First-principles data

DFT-PBEsol run on MgKCsSe2 (space group P-4m2, No. 115) finished: VRH shear modulus G = 8.83 GPa, aggregate Young's modulus Y (VRH) = 23.74 GPa, elastic stiffness c11 = 34.68 GPa, elastic stiffness c12 = 22.23 GPa, elastic stiffness c13 = 17.37 GPa
MACE-MPA-0 (machine-learned potential) run on TiSi5N8 (space group I-4, No. 82) finished: VRH shear modulus G = 100.5 GPa, aggregate Young's modulus Y (VRH) = 262.7 GPa, elastic stiffness c11 = 306.4 GPa, elastic stiffness c12 = 190.4 GPa, elastic stiffness c13 = 185.0 GPa, elastic stiffness c33 = 313.5 GPa